First-principles data

Q: What does N12-SX give for Ga4Al2As3Sb3 (P3m1)?
A: The theoretical smallest direct gap is 0.405 eV.